First-principles data

We ran DFT-HSE06 on an H interstitial near where pseudomorphic In0.5Ga0.5P meets the (001) face of GaAs (5.3 Å into the In0.5Ga0.5P from interface 1, bonded to 1 P at charge +1, bonded to 1 Ga at charge -1) (remark: one site in one model; this method missed its lab check) and found that its isotropic 115In hyperfine splitting constant of the atom bearing the most spin density, in the 0 charge state is 2668.2 MHz. We ran DFT-HSE06 on C on O's site with added H near the interface of amorphous HfO2 on amorphous In3GaZn2O8 (2.5 Å into the amorphous In3GaZn2O8 from interface 1) (remark: one site in one model; the passivant doesn't stay bonded at the defect; its depth differs with its charge; this method missed its lab check) and found that its isotropic 115In hyperfine splitting constant of the atom bearing the most spin density, in the +4 charge state is 2028.4 MHz.